DFT results

With r2SCAN+rVV10, we obtain for bromine-modified amorphous HfO₂ (bare starting surface, 0.8 substitutions/nm², each replacing one O with 2 Br) (1.20 nm² surface cell) (remark: one patch of a glass that a learned potential made) a mean Bader charge (added Br bonded to 2 Hf) of -0.65 e and a mean Br-Hf bond length (added Br bonded to 2 Hf) of 2.748 Å.